Simulation summary

gas-phase fragmentation [SnCl4(NH3)]⁺ → [SnCl4]⁺ + NH3 by ωB97M-V//ωB97X-D3(BJ) (remark: not checked against measurements) -> dissociation energy at 0 K 1.85 eV